r2SCAN run on Sc2PdIn in P4/mmm, no. 123 finished: spectral width of the indefinite-permittivity range = 0.00 eV, absorptive part ε2 of the interband dielectric function averaged from 800 to 2500 nm = 27
r2SCAN run on Sr2CuIn in Amm2, no. 38 finished: spectral width of the indefinite-permittivity range = 0.00 eV, absorptive part ε2 of the interband dielectric function averaged from 800 to 2500 nm = 23
r2SCAN run on Ca3Pd2Ag3 in P-62m, no. 189 finished: spectral width of the indefinite-permittivity range = 0.00 eV, absorptive part ε2 of the interband dielectric function averaged from 800 to 2500 nm = 19
r2SCAN run on Ta4CuGaC2 in P-6m2, no. 187 finished: spectral width of the indefinite-permittivity range = 0.00 eV, absorptive part ε2 of the interband dielectric function averaged from 800 to 2500 nm = 43